According to LDA, F substituting for O in alpha-cristobalite SiO2 [P41212] (12.5% F) has a lattice constant c of 7.486 Å, a mean dopant-site bond length (CN = 2) of 2.092 Å and a relative change in volume per atom of 4.718 %. According to PBEsol, Mn on the Co site in CoNiSi₄ [P4/mmm, #123] (1 out of 4) has a lattice constant a of 3.780 Å, a lattice constant c of 5.346 Å, a mean dopant-site bond length (CN = 8) of 2.301 Å and a relative change in volume per atom of 0.698 %. According to r2SCAN+D3(BJ), bct indium (001) (thickness t = 20.2 Å) (remark: doubtful) has an electronic density of states near the Fermi level (within about 0.2 eV) of 0.399 states/eV per atom. According to PBE, CaZrSi₂ (010) [Amm2, #38] (thickness t = 4.1 Å) has a workfunction of 3.55 eV. According to r2SCAN+D3(BJ), a neutral Zn vacancy defect (site 3 of 3) in Zn₃In₂S₆ [P3m1, #156] (33-atom host supercell) has a mean outward NN displacement Δr around the defect of -0.076 Å and a maximum host-atom displacement of 0.264 Å. At the r2SCAN+D3(BJ) level, chalcopyrite CaGeN₂ (110) (thickness t = 7.7 Å) shows a VBM depth below vacuum of 4.72 eV. At the r2SCAN level, a neutral Ge vacancy defect in SiGe [R3̄m, #166] (64-atom host supercell) (remark: doubtful) shows a cell spin magnetic moment of 0.500 μB and a maximum spin magnetic moment on a single atom of 0.116 μB. At the AM05 level, K4TiO4 [P-1] shows a cell volume per atom of 18.9 A^3/atom. According to MACE-MPA-0 (machine-learned potential), the (010) surface of Al2GeSiO7 [Cm] (7.9 Å film) has a surface formation energy of 1.58 J/m2. According to PET-OMat-S (machine-learned potential), HfTa₂W₃C₆ [Pm, #6] has a polycrystalline shear modulus in the Voigt-Reuss-Hill approximation of 157.7 GPa, a polycrystalline Young's modulus (Hill) of 405.1 GPa and a highest zone-center phonon frequency of the computed cell of 676.7 cm^-1. At the LAK level, Bi on the Si site in ε-FeSi-type nickel monosilicide (with 12.5% bismuth) shows an electronic density of states near the Fermi level (within about 0.4 eV) of 0.382 states/eV per atom. At the PBEsol level, Na₂Ag₃Cl₅ [C2/m, #12] shows a bulk elastic modulus of 41 GPa. At the PBE level, Sr₂SnBiP₂ (110) [P4mm, #99] (thickness t = 9.4 Å) shows a workfunction of 3.64 eV. At the optB86b-vdW level, WMoGe₂Si₂ (100) [C2/m, #12] (thickness t = 12.0 Å) (remark: doubtful: it includes the strain energy of another functional's geometry) shows a surface formation energy of 2.13 J/m2. According to PBEsol, a (112̄0)-cut slab of KBiS₂ (potassium bismuth sulfide) (thickness ~10 Å, Rb replacing the outermost K atoms) has a mean NN distance of 2.808 Å, a thickness t measured between outermost atomic centres of 9.004 Å and a dNN between a substituted site and the rest of the film of 3.286 Å. According to PBE, a neutral Cs vacancy defect in CsGaS₂-mC16 (32-atom host supercell) has a theoretical width of the largest electronic gap close to EF of 3.151 eV and a theoretical ε(lowest unoccupied) − ε(highest occupied) of 0.000 eV.